According to r2SCAN, Y on Al's site next to a vacancy of O in α-Al2O3 in R-3c (charge +2, atom: Y with 8 O at 2.08 to 3.03 Å, part of the defect) has a ground-state q_Bader(Y) of 2.19 e.
At the r2SCAN level, an Y atom inserted into amorphous Cu50Zr50 (relaxed from the largest voids, mean over sites) (remark: a learned potential made the glass) shows a q_Bader(Y) at the lowest-barrier saddle point of 1.18 e, a Bader atomic volume of Y at the saddle point of the lowest-barrier jump of 17.0 Å^3, a magnetic moment of Y at the saddle point of the jump with the lowest migration barrier of 0 Bohr magnetons and a shortest interatomic distance to Y at the saddle point of the minimum-barrier jump of 2.63 Å.
At the r2SCAN level, Y migration by the vacancy mechanism in TaC in Fm-3m (on Ta's site, paired with a vacancy of Ta) shows a net Bader charge of the Y atom in the transition state of 1.76 e, a μ(Y) at the transition state of 0 Bohr magnetons, a V_rel (saddle point) of 13.4 Å^3 and a shortest Y–C separation in the transition-state geometry of 2.29 Å.
At the r2SCAN level, vacancy-assisted Y migration in cubic OsAl in #221 (on Al's site, paired with a vacancy of Al) (remark: in the lowest pair an atom of Os has filled the Al vacancy and left its own site empty) shows a Bader charge of Y in the lowest-energy configuration of 1.51 e, a magnetic moment of Y in the lowest-energy state of 0 Bohr magnetons, a relaxation volume in the lowest-energy state of 10.6 Å^3, a nearest yttrium-osmium separation in the lowest-energy state of 2.70 Å and a nearest yttrium-aluminum separation in the lowest-energy state of 2.94 Å.